Simulation summary

formula	space group	system	functional	result
orthorhombic Mg4S2SeTe	Amm2, No. 38	-	DSH	theoretical minimum direct band gap 3.319 eV
Li2YO6I	R-3	at 4 GPa	PBEsol	static dielectric constant κ 13.3